{"formula": "Cs1 K1 O2 Pd1", "sg": "No. 12", "xc": "DFT-HSE06", "calculated band gap [eV]": 3.1}
{"formula": "Cd4 Pb1 Se4 Te1", "sg": "No. 8", "xc": "DFT-r2SCAN", "calculated band gap [eV]": 1.6}
{"formula": "Ga2 In1 N3", "sg": "No. 156", "xc": "PBEsol+D3(BJ)+SOC", "calculated band gap [eV]": 0.5}
{"formula": "Na2 S2 Sc1 Se2 Y1", "sg": "No. 10", "xc": "DFT-HSE06", "calculated band gap [eV]": 2.7}
{"formula": "Ba1 Ge1 In1", "sg": "No. 62", "xc": "DFT-HSE06", "calculated band gap [eV]": 0.0}
{"formula": "ordered MgSe₀.₇₅Te₀.₂₅", "sg": "No. 8", "case": "[010] axis strained uniaxially by +1%", "xc": "r²SCANh+SOC", "calculated band gap [eV]": 3.1}
{"formula": "Ag1 Ir2 Sc3", "sg": "No. 65", "case": "at the lattice parameters of Sc₃Ir₂Cu", "xc": "DFT-r2SCAN", "calculated band gap [eV]": 0.0}
{"formula": "As1 Cu3 Te4", "sg": "No. 121", "case": "[100] axis strained uniaxially by +2%", "xc": "SOGGA", "calculated band gap [eV]": 0.0}
{"formula": "As1 Bi1 Ca1 Mg2", "sg": "No. 156", "xc": "DFT-HSE06", "calculated band gap [eV]": 1.2}
{"formula": "As1 Bi3 Nb3 Ta1", "sg": "No. 25", "xc": "HISS", "calculated band gap [eV]": 0.0}
{"formula": "TlInCd2F4Cl2", "sg": "I4mm", "case": "at 2 GPa", "xc": "GW (G₀W₀@HSE06)", "calculated band gap [eV]": 4.0}
{"formula": "YAl3Si2O10", "sg": "Pnn2", "xc": "DFT-HSE06", "calculated band gap [eV]": 6.4}
{"formula": "Br5 I1 Li2 Te1", "sg": "No. 8", "xc": "MN15", "calculated band gap [eV]": 4.1}
{"formula": "pyrochlore lutetium titanate", "case": "[001] axis strained uniaxially by +0.5%", "xc": "DD-RSH-CAM", "calculated band gap [eV]": 5.5}
{"formula": "Ba2 Na1 Sr1", "sg": "No. 216", "xc": "DFT-HSE06", "calculated band gap [eV]": 0.0}
{"formula": "AgMn2GaSe4", "sg": "I-42m", "xc": "DFT-PBEsol", "remark": "not the ground state", "calculated band gap [eV]": 0.0}
{"formula": "Al1 Cl1 S1", "sg": "No. 156", "case": "under uniaxial strain of +1.5% in the [1-100] direction, other dimensions fixed", "xc": "DFT (LDA)", "calculated band gap [eV]": 3.5}
{"formula": "Pd1 Sc1 Sn1", "sg": "No. 186", "xc": "DFT-r2SCAN", "calculated band gap [eV]": 0.0}
{"formula": "Cl3 In1 Tl1", "sg": "No. 146", "case": "under biaxial strain of +1.5% in the (0001) plane, other dimensions fixed", "xc": "v2-sregTM", "calculated band gap [eV]": 2.2}
{"formula": "Ba2 Pb1 Se4 Sr1", "sg": "No. 10", "case": "biaxial ε_∥ = +1.5%, (001) plane", "xc": "GW (G₀W₀@HSE06)", "calculated band gap [eV]": 3.2}
{"formula": "Ag1 Cu4 Li5", "sg": "No. 65", "case": "under uniaxial strain of -2.25% in the [100] direction, other dimensions fixed", "xc": "mBEEF", "calculated band gap [eV]": 0.0}
{"formula": "Co1 Cu2 Ni3 Sn2", "sg": "No. 69", "case": "P = 1.5 GPa", "xc": "DFT-r2SCAN", "calculated band gap [eV]": 0.0}
{"formula": "magnesium gallate (MgGa₂O₄)", "sg": "No. 63", "xc": "DFT-r2SCAN", "calculated band gap [eV]": 3.7}
{"formula": "Ag2 Mn1 Pb1 S4", "sg": "No. 121", "xc": "PBEsol+DMFT", "calculated band gap [eV]": 0.0}
{"formula": "Cu2SiTe3", "sg": "Cmc21", "xc": "HISS+SOC", "calculated band gap [eV]": 0.8}
{"formula": "ordered Cd₀.₄Zn₀.₆S₀.₄Se₀.₆", "sg": "No. 44", "case": "biaxial ε_∥ = +0.5%, (001) plane", "xc": "DFT-HSE06", "calculated band gap [eV]": 2.0}
{"formula": "In3Al4SbAs6", "sg": "Cm", "xc": "PBEsol+D3", "calculated band gap [eV]": 0.3}
{"formula": "CdTa2O6", "sg": "C2/m", "xc": "DFT-HSE06", "calculated band gap [eV]": 5.4}
{"formula": "Hg2 S1 Se2 Zn1", "sg": "No. 44", "xc": "HLE16", "calculated band gap [eV]": 0.8}
{"formula": "rhombohedral bismuth", "xc": "WC+SOC", "calculated band gap [eV]": 0.0, "measured": "smallest direct gap 0.01 eV (semimetal, gap at L point, approximate)"}
{"formula": "Sn2Pb2SeTe3", "sg": "R3m", "xc": "HSE12+SOC", "remark": "doubtful: the gap is so narrow that the bands may be crossed or inverted", "calculated band gap [eV]": 0.1}
{"formula": "Ca2 Li1 N1 Rh1", "sg": "No. 123", "xc": "DFT (LDA)", "calculated band gap [eV]": 0.0}